Calculated properties

the reaction (CH3)2NNH2* → N(CH3)2* + NH2* on Ir(111) precovered with 1.9 (EtCp) per nm², 1.61 nm² cell by harmonic transition-state theory on rev-vdW-DF2 (remark: this method missed its lab check on clean surfaces' barriers; any barrier to entering the layer is left out; may be too fast, as any rise to the separated fragments isn't counted) => base-10 logarithm of the reaction probability per incident gas molecule at 300 °C, if not blocked by the layer 0.0
MoH2Cp2* → MoH2(Cp)* + (Cp)* on Mo(321) precovered with 10.8 H per nm², periodic surface cell of 1.67 square nanometres by harmonic transition-state theory on r2SCAN+rVV10//rev-vdW-DF2 (remark: the same calculation in rev-vdW-DF2 missed its lab check on clean surfaces' barriers; may be too fast, as any rise to the separated fragments isn't counted) => base-10 logarithm of the reaction probability per incident gas molecule at 300 °C, if not blocked by the layer 0.0
reaction Rh(MeCp)(chd)* → Rh(chd)* + (MeCp)* on Rh(111) precovered with 7.6 CO per nm², 1.57 nm² cell, chd: 1,3-cyclohexadiene by harmonic transition-state theory on r2SCAN+rVV10//rev-vdW-DF2 (remark: the same calculation in rev-vdW-DF2 missed its lab check on clean surfaces' barriers; any barrier to entering the layer is left out; the saddle is mainly another motion than the bond's breaking; the slab's lower magnetic state isn't used; may be too fast, as any rise to the separated fragments isn't counted) => base-10 logarithm of the reaction probability per incident gas molecule at 300 °C, if not blocked by the layer 0.0
elementary step CH$_3$CH$_2$OH(ad) → CH$_3$CH$_2$O(ad) + H(ad) on acac-modified Ru(0001) (ligand density 2.5 nm⁻²), 1.59 nm² cell, acac: acetylacetonate by harmonic transition-state theory on optB88-vdW//rev-vdW-DF2 (remark: the same calculation in rev-vdW-DF2 missed its lab check on clean surfaces' barriers; the barrier may be too high, as the path starts above the reactants' lowest state; any barrier to entering the layer is left out) => base-10 logarithm of the reaction probability per incident gas molecule at 300 °C, if not blocked by the layer -2.4